| Compound | Space group | Theory | Heat of formation [eV/atom] |
|---|---|---|---|
| VNi4Pt6Au3 | P4/mmm | r²SCAN | -0.16 |